## Ru_i in amorphous Ta₂O₅, charge +1, Fermi level at mid-gap, mean over cells' lowest sites
r²SCAN+rVV10 on r²SCAN geometries results
remark: not checked against measurements; a learned potential made the glass
dissolution energy relative to bulk Ru: 1.65 eV
dissolution energy with respect to a free Ru atom: -5.02 eV

## Al₂Au (space group Fm3̄m, cubic), N bound to the Al vacancy, N next to 4 Al, one Au atom moved from its own site to a site of Al, including the vacancy's formation, N taken from N2 gas, removed Al referred to the pure element
RPBE on rescaled r²SCAN geometries results
remark: not checked against measurements
solution energy without ZPE correction: 1.92 eV
E_sol incl. r2SCAN ZPE: 1.94 eV